DFT results

Calculations on Ti$_\text{i}$ in zinc-blende boron arsenide (charge +1, 3 unpaired electrons) with r2SCAN yield an on-site force constant of Ti (in any direction) of 22.4 eV/Å².